DFT results

Cu2MgGeSe4 (Pc), (101) surface by r2SCAN+rVV10 (remark: may be polar) -> E_surf 0.60 J/m2
Ho8Ir24B5 (R-3m) by DFT-r2SCAN -> enthalpy of formation -0.78 eV atom⁻¹
monoclinic NbAsS5 (C2/m, monoclinic) by r2SCAN+rVV10 -> enthalpy of formation -0.48 eV atom⁻¹
rhombohedral WMoO3 (R-3, rhombohedral) by r2SCAN+U -> enthalpy of formation -1.74 eV atom⁻¹
monoclinic Si3S4 (C2, monoclinic) by r2SCAN+rVV10 -> V/N 21.6 Å³/atom
cubic Ti3Fe3N (Fd-3m, cubic) by BEEF-vdW -> largest atomic magnetic moment 2.10 μB, saturation magnetisation μ_0M_s 0.56 T, Fermi-level spin polarization magnitude 38 %, energy of the lowest non-ferromagnetic order relative to the ferromagnetic state 93 meV per magnetic atom
orthorhombic ScPtAs (Pnma, orthorhombic) by r2SCAN+rVV10 -> computed band gap 0.00 eV
monoclinic BiAlTe2 (P2_1/m, monoclinic), non-spin-polarized by r2SCAN+rVV10 -> calculated density 5.58 g/cc, cohesive energy (E_coh) 3.10 eV atom⁻¹, electronic density of states at the Fermi level N(EF) 0.025 per eV per atom
orthorhombic Y3MnO6 (Cmc2_1, orthorhombic) by r2SCAN+U -> net magnetic moment μ 0.00 μB/atom
Cs2PtGe3 (P-62m) by DFT-r2SCAN -> calculated density 5.60 g/cc, energy relative to competing phases 73 meV/atom, cohesive energy (E_coh) 3.41 eV atom⁻¹
AlRhZrO5 (P63mc) by DFT-r2SCAN -> enthalpy of formation -2.54 eV atom⁻¹
triclinic Sc2Ge2TeF13 (P-1, triclinic) by DFT-HSE06 -> computed direct band gap 0.30 eV, computed SOC-corrected band gap 0.25 eV
Ti6CuGa (P-6m2) by DFT-r2SCAN -> V/N 16.0 Å³/atom
triclinic HgThMoSe6 (P1, triclinic) by r2SCAN+rVV10 -> enthalpy of formation -0.94 eV atom⁻¹
tetragonal AuInHfO5 (P42_12, tetragonal) by DFT-r2SCAN -> enthalpy of formation -1.94 eV atom⁻¹
Cu2Mn3Se4 (Pna21) by DFT-r2SCAN -> largest atomic magnetic moment 4.35 μB, saturation magnetisation μ_0M_s 0.00 T, energy of the lowest non-ferromagnetic order relative to the ferromagnetic state -138 meV per magnetic atom
orthorhombic NiCrO4 (nickel(II) chromate) (Cmcm, orthorhombic) by DFT-r2SCAN -> calculated density 4.27 g/cc, energy relative to competing phases -91 meV/atom, cohesive energy (E_coh) 4.90 eV atom⁻¹
hexagonal Y3MoN5 (P6_3mc, hexagonal) by DFT-r2SCAN -> V/N 15.1 Å³/atom
tetragonal Ti2Si (I4/mcm, tetragonal), (201)-oriented surface by DFT-r2SCAN -> work function Φ 3.66 eV
monoclinic Be3WMo2N6 (Cm, monoclinic) by DFT-HSE06 -> computed band gap 1.90 eV
ZrO(SeO3) (P21/c), no spin by r2SCAN+rVV10 -> enthalpy of formation -2.14 eV atom⁻¹
KCuS (I4/mmm) by r2SCAN+rVV10 -> enthalpy of formation -0.80 eV atom⁻¹
Al2MoO6 (P42/mnm) by r2SCAN+rVV10 -> computed direct band gap 1.20 eV
cubic MgTe (magnesium telluride) (F-43m, cubic) by DFT-r2SCAN -> enthalpy of formation -1.06 eV atom⁻¹ [lab value: MgTe (wurtzite (B4), P63mc): formation enthalpy -208 kJ/mol (298 K)]